As measured, Fe3Si (Fm-3m) has a density of 7.191 g/cm³ (single crystal, 293 K). At the DFT (r2SCAN) level, hexagonal triiron silicide (Fe3Si) in P6_3/mmc shows a density ρ of 7.09 g/cm³, a formation energy with respect to competing phases of 46 meV per atom, a cohesive energy (E_coh) of 4.82 eV/atom and a DOS at EF of 0.56 per eV per atom.
In the lab, Ni2O3 (phase not stated) shows a density of 4.8 g/cm³. According to DFT (r2SCAN), rhombohedral nickelic oxide (Ni2O3) in R-3 has a density ρ of 6.14 g/cm³, a formation energy with respect to competing phases of -28 meV per atom and a cohesive energy (E_coh) of 4.65 eV/atom.
At the r2SCAN+U level, trigonal MnTcI3Br3 in P3 shows a density ρ of 4.56 g/cm³.
At the DFT (r2SCAN) level, V7O5 in I4/mmm shows a density ρ of 5.83 g/cm³, a cohesive energy (E_coh) of 5.75 eV/atom and a DOS at EF of 0.40 per eV per atom.